First-principles data

compound  symmetry  functional  result
monoclinic Zr2NiGe2  C2/m, #12  r2SCAN  volume 17 Å³/atom
monoclinic AmNbO4  P2/c, #13  r2SCAN shifted to the HSE06 gap  onset of direct absorption at 1 per μm 3.37 eV; calculated onset above band gap 0.01 eV; onset of direct absorption at 10 per μm 4.77 eV; direct absorption at 589 nm 0.00 per μm; efficiency of an ideal solar cell 0.5 μm thick by direct absorption 1.4 %
tetragonal Mn2RhS4  P4122, #91  r2SCAN  distance to the next valence band of its spin 0.00 eV
triclinic C18H10CuN4O4  P-1, #2  r2SCAN+rVV10 shifted to the HSE06 gap  onset of direct absorption at 1 per μm 3.61 eV; calculated onset above band gap 0.05 eV; onset of direct absorption at 10 per μm 4.95 eV; direct absorption at 589 nm 0.00 per μm; efficiency of an ideal solar cell 0.5 μm thick by direct absorption 0.7 %
MnPtZn  Imm2  r2SCAN  volume 14 Å³/atom
monoclinic Cs3Sm2HoTe6  C2/m, #12  r2SCAN+rVV10 shifted to the HSE06 gap  refractive index at long wavelengths 2.48; electronic permittivity 6.14; refractive index at 589 nm 2.79; birefringence at long wavelengths 0.121; birefringence at 589 nm 0.233; onset of direct absorption at 1 per μm 2.71 eV
monoclinic Cu11Mn13O32  C2/m, #12  r2SCAN+U  net magnetic moment 0.7 μB/atom
SrLaGa  Pnma  r2SCAN  reflectance (450 nm) 56 %; reflectance (550 nm) 57 %; reflectance (633 nm) 55 %; reflectance (650 nm) 55 %
C24H24N2O8  P-1  r2SCAN+rVV10  electron mass (at 17° from the normal to the ac plane) 2.8 m_e; electron mass (at 16° from a) 3.8 m_e
Co4ZnAl5  P4/mmm  r2SCAN  mean Bader charge (Co) -2.12 e; mean Bader charge (Zn) -0.84 e; mean Bader charge (Al) 1.86 e
cubic VNi4Pd  F-43m, #216  r2SCAN  bulk modulus 213 GPa
tetragonal CuInGeSe4  I-4, #82  r2SCAN+rVV10  electrons per atom (filled shells, Cu 3d) 9.8; band centre from the valence band top (filled shells, Cu 3d) -1.59 eV; electrons per atom (filled shells, In 5s) 1.0; band centre from the valence band top (filled shells, In 5s) -6.40 eV; electrons per atom (filled shells, In 5p) 1.6; electrons per atom (filled shells, Ge 4s) 1.3